{"formula": "Y₂Pd₄InGe₃", "sg": "P-4m2", "xc": "r²SCAN", "unscreened Drude plasma frequency ħω_p [eV]": 4.99, "minimum principal-axis bare plasma energy ħω_p,min [eV]": 4.74, "ħω of the lowest plasmon [eV]": 14.42, "Q_LSP (−ε′/ε″) at 633 nm": 0.55, "solar absorptance α_s (opaque) [%]": 39, "visible light transmittance of a 10 nm film [%]": 39}
{"formula": "La₂Rh₂Zn", "sg": "C2/c", "xc": "r²SCAN", "unscreened Drude plasma frequency ħω_p [eV]": 2.67, "minimum principal-axis bare plasma energy ħω_p,min [eV]": 2.53, "ħω of the lowest plasmon [eV]": 11.59, "solar absorptance α_s (opaque) [%]": 45, "visible light transmittance of a 10 nm film [%]": 23, "width of the energy range where the principal components of Re ε differ in sign [eV]": 0.00}
{"formula": "HfVP", "sg": "Pnma", "xc": "r²SCAN", "unscreened Drude plasma frequency ħω_p [eV]": 2.85, "minimum principal-axis bare plasma energy ħω_p,min [eV]": 2.66, "ħω of the lowest plasmon [eV]": 21.03, "solar absorptance α_s (opaque) [%]": 44, "visible light transmittance of a 10 nm film [%]": 23, "width of the energy range where the principal components of Re ε differ in sign [eV]": 0.00}
{"formula": "Sc2Pt2Sn", "sg": "C2/c", "xc": "r²SCAN", "unscreened Drude plasma frequency ħω_p [eV]": 2.80, "minimum principal-axis bare plasma energy ħω_p,min [eV]": 1.94, "ħω of the lowest plasmon [eV]": 12.56, "solar absorptance α_s (opaque) [%]": 45, "visible light transmittance of a 10 nm film [%]": 28, "width of the energy range where the principal components of Re ε differ in sign [eV]": 0.00}
{"formula": "WMo₂Cr", "sg": "P4/mmm", "xc": "r²SCAN", "unscreened Drude plasma frequency ħω_p [eV]": 5.81, "minimum principal-axis bare plasma energy ħω_p,min [eV]": 5.63, "solar absorptance α_s (opaque) [%]": 35, "visible light transmittance of a 10 nm film [%]": 13, "width of the energy range where the principal components of Re ε differ in sign [eV]": 0.00, "mean imaginary part of the interband dielectric function from 800 to 2500 nm": 57}
{"formula": "LaNiRhSnP", "sg": "P4/nmm", "xc": "r²SCAN", "unscreened Drude plasma frequency ħω_p [eV]": 3.53, "ħω of the lowest plasmon [eV]": 15.39, "solar absorptance α_s (opaque) [%]": 49, "visible light transmittance of a 10 nm film [%]": 27, "width of the energy range where the principal components of Re ε differ in sign [eV]": 0.00, "mean imaginary part of the interband dielectric function from 800 to 2500 nm": 23}
{"formula": "Pd₂Cu₅Ag", "sg": "I4/mmm", "xc": "r²SCAN", "unscreened Drude plasma frequency ħω_p [eV]": 6.92, "minimum principal-axis bare plasma energy ħω_p,min [eV]": 6.74, "Q_LSP (−ε′/ε″) at 633 nm": 0.67, "solar absorptance α_s (opaque) [%]": 32, "visible light transmittance of a 10 nm film [%]": 31, "width of the energy range where the principal components of Re ε differ in sign [eV]": 0.00}
{"formula": "CuAu₅", "sg": "C2/m", "xc": "r²SCAN", "unscreened Drude plasma frequency ħω_p [eV]": 8.36, "minimum principal-axis bare plasma energy ħω_p,min [eV]": 8.02, "Q_LSP (−ε′/ε″) at 633 nm": 1.9, "solar absorptance α_s (opaque) [%]": 22, "visible light transmittance of a 10 nm film [%]": 48, "width of the energy range where the principal components of Re ε differ in sign [eV]": 0.00}
{"formula": "Cu₃Si", "sg": "Fm-3m", "xc": "r²SCAN", "unscreened Drude plasma frequency ħω_p [eV]": 7.90, "ħω of the lowest plasmon [eV]": 1.72, "extent of the optically clear region above the plasmon energy [eV]": 0.00, "solar absorptance α_s (opaque) [%]": 33, "visible light transmittance of a 10 nm film [%]": 26, "mean imaginary part of the interband dielectric function from 800 to 2500 nm": 2.4}
{"formula": "LaRhCu₄", "sg": "Cmmm", "xc": "r²SCAN", "unscreened Drude plasma frequency ħω_p [eV]": 4.43, "minimum principal-axis bare plasma energy ħω_p,min [eV]": 3.22, "ħω of the lowest plasmon [eV]": 9.33, "Q_LSP (−ε′/ε″) at 633 nm": 0.27, "solar absorptance α_s (opaque) [%]": 37, "visible light transmittance of a 10 nm film [%]": 19}
{"formula": "Ta₂WGe₆", "sg": "C222", "xc": "r²SCAN", "unscreened Drude plasma frequency ħω_p [eV]": 2.91, "minimum principal-axis bare plasma energy ħω_p,min [eV]": 2.69, "ħω of the lowest plasmon [eV]": 20.01, "solar absorptance α_s (opaque) [%]": 45, "visible light transmittance of a 10 nm film [%]": 13, "width of the energy range where the principal components of Re ε differ in sign [eV]": 0.00}
{"formula": "Y₃IrPd₂Sn₃", "sg": "P-62m", "xc": "r²SCAN", "unscreened Drude plasma frequency ħω_p [eV]": 3.41, "minimum principal-axis bare plasma energy ħω_p,min [eV]": 2.99, "ħω of the lowest plasmon [eV]": 14.42, "solar absorptance α_s (opaque) [%]": 52, "visible light transmittance of a 10 nm film [%]": 26, "width of the energy range where the principal components of Re ε differ in sign [eV]": 0.00}